| Formula | Functional | Remark | Result |
|---|---|---|---|
| Li(110) on CaF2(111) (fluorite type) | r2SCAN+rVV10 | this method failed a lab check: a work of adhesion's change between two substrates | ideal work of separation 0.41 J/m²; adhesion energy W_ad (capped at twice the metal's surface energy) 0.41 J/m²; contact angle 105 ° |
| AgCu2PS4(010) on a Sr3Ti2O7(001) substrate | r2SCAN+rVV10 | - | ideal work of separation 0.54 J/m²; shortest film–substrate distance 1.79 Å; dipole-induced potential shift at the interface 1.37 eV |
| Ge(100) on a Na4OI2(001) substrate | r2SCAN+rVV10 | - | ideal work of separation 0.34 J/m²; shortest film–substrate distance 2.93 Å; dipole-induced potential shift at the interface 0.94 eV |
| In(101) on ZnO(11−20) (wurtzite type) | r2SCAN+rVV10 | this method failed a lab check: a work of adhesion's change between two substrates | ideal work of separation 0.95 J/m²; adhesion energy W_ad (capped at twice the metal's surface energy) 0.95 J/m²; contact angle 33 ° |
| R-3m B13C2(01-12) on I4/m Nb5Te4(100) | r2SCAN+rVV10 | - | ideal work of separation 1.44 J/m²; shortest film–substrate distance 2.15 Å; interfacial contact potential 1.03 eV |
| Ba2MgWO6(100) on a Ba3In2O6(001) substrate | r2SCAN+rVV10 | - | ideal work of separation 2.67 J/m²; shortest film–substrate distance 1.93 Å; dipole-induced potential shift at the interface 1.37 eV |
| Fd-3m YPt2(111) on P63/mmc Tm(0001) | r2SCAN+rVV10 | - | ideal work of separation 4.04 J/m²; shortest film–substrate distance 2.61 Å; interfacial contact potential 1.50 eV |
| Ni(111) on PbF2(111) (fluorite structure) | r2SCAN+rVV10 | this method failed a lab check: a work of adhesion's change between two substrates | ideal work of separation 0.84 J/m²; adhesion energy W_ad (capped at twice the metal's surface energy) 0.84 J/m²; contact angle 131 ° |
| Sn(100) on Pt2Si(101) (ThH2 type) | r2SCAN+rVV10 | this method failed its lab check | ideal work of separation 1.93 J/m²; adhesion energy W_ad (capped at twice the metal's surface energy) 1.19 J/m²; contact angle 0 ° |
| Ta(100) on a SrTe(100) substrate | r2SCAN+rVV10 | this method failed a lab check: work of separation | ideal work of separation 1.19 J/m² |
| Ti2GaC(0001) on an AlN(0001)A substrate | r2SCAN+rVV10 | this method failed a lab check: work of separation | ideal work of separation 4.61 J/m² |
| Sb2Se3(100) on a SrHfO3(001) substrate | r2SCAN+rVV10 | - | ideal work of separation 0.59 J/m²; shortest film–substrate distance 2.12 Å; dipole-induced potential shift at the interface 0.42 eV |
| P21/m TaSe3(10-1) on P63/mmc Ru(0001) | r2SCAN+rVV10 | - | ideal work of separation 1.44 J/m²; shortest film–substrate distance 2.37 Å; interfacial contact potential 0.12 eV |
| MoSi2(001) on a Ba2ZnN2(001) substrate | r2SCAN+rVV10 | this method failed a lab check: work of separation | ideal work of separation 0.89 J/m² |
| TiN(001) on Nb2O5(111) (B-type pentoxide type) | r2SCAN+rVV10 | this method failed its lab check | ideal work of separation 1.42 J/m²; adhesion energy W_ad (capped at twice the metal's surface energy) 1.42 J/m²; contact angle 102 ° |
| MgSiN2(010) on a CaF2(110) substrate | r2SCAN+rVV10 | - | ideal work of separation 1.25 J/m²; shortest film–substrate distance 1.70 Å; dipole-induced potential shift at the interface 2.08 eV |
| Sb(0001) on Al-ended Nb2AlC(0001) (211 MAX type) | r2SCAN+rVV10 | this method failed its lab check | ideal work of separation 1.15 J/m²; adhesion energy W_ad (capped at twice the metal's surface energy) 0.60 J/m²; contact angle 0 ° |
| Sr3P2O8(0001) on a Li3Sb(111) substrate | r2SCAN+rVV10 | - | ideal work of separation 0.93 J/m²; shortest film–substrate distance 1.87 Å; dipole-induced potential shift at the interface -2.83 eV |
| R-3c LaAlO3(11-20) on Ia-3 Y2O3(110) | r2SCAN+rVV10 | - | ideal work of separation 1.54 J/m²; shortest film–substrate distance 2.19 Å; dipole-induced potential shift at the interface 1.88 eV |
| Ir(111) on IrO2(100) (rutile type) | r2SCAN+rVV10 | - | ideal work of separation 2.83 J/m²; adhesion energy W_ad (capped at twice the metal's surface energy) 2.83 J/m²; contact angle 91 °; interlayer distance at the interface 1.89 Å |
| BaSnF6(11-20) on a Bi2Se3(0001) substrate | r2SCAN+rVV10 | - | ideal work of separation 0.20 J/m²; shortest film–substrate distance 2.96 Å; dipole-induced potential shift at the interface -0.01 eV |
| TiC(100) on a BaZnF4(010) substrate | r2SCAN+rVV10 | this method failed a lab check: work of separation | ideal work of separation 0.42 J/m² |
| MoSi2(001) on a CoSi(100) substrate | r2SCAN+rVV10 | - | ideal work of separation 3.95 J/m²; shortest film–substrate distance 2.16 Å; interfacial contact potential 0.04 eV |
| Fddd TiSi2(001) on P-4m2 Ga2AsP(001) [zincblende (100)] | r2SCAN+rVV10 | this method failed a lab check: work of separation | ideal work of separation 1.58 J/m² |
| HgCdTe2(001) [zincblende (100)] on a SnSe2(0001) substrate | r2SCAN+rVV10 | - | ideal work of separation 0.24 J/m²; shortest film–substrate distance 3.26 Å; dipole-induced potential shift at the interface -0.24 eV |
| Pnma LaYO3(100) on Pnnm OsSb2(010) | r2SCAN+rVV10 | - | ideal work of separation 0.83 J/m²; shortest film–substrate distance 2.09 Å; dipole-induced potential shift at the interface -0.86 eV |
| Re(0001) on Mo2C(110) (ζ-Fe2N type) | r2SCAN+rVV10 | - | ideal work of separation 4.63 J/m²; adhesion energy W_ad (capped at twice the metal's surface energy) 4.63 J/m²; contact angle 64 °; interlayer distance at the interface 1.84 Å |
| Mo3Al2C(100) on a 4H SiC(10-10) substrate | r2SCAN+rVV10 | this method failed a lab check: work of separation | ideal work of separation 3.55 J/m² |
| Mo2C(010) on a WB2(0001) substrate | r2SCAN+rVV10 | - | ideal work of separation 5.59 J/m²; shortest film–substrate distance 2.15 Å; interfacial contact potential -0.39 eV |
| Nb2O5(100) on a rhombohedral LaAlO3(0001) substrate | r2SCAN+rVV10 | - | ideal work of separation 1.45 J/m²; shortest film–substrate distance 2.09 Å; dipole-induced potential shift at the interface 2.62 eV |
| CaAg(010) on a La2O2S(0001) substrate | r2SCAN+rVV10 | this method failed a lab check: work of separation | ideal work of separation 0.73 J/m² |
| LiTl(100) on a CrGeTe3(0001) substrate | r2SCAN+rVV10 | this method failed a lab check: work of separation | ideal work of separation 0.85 J/m² |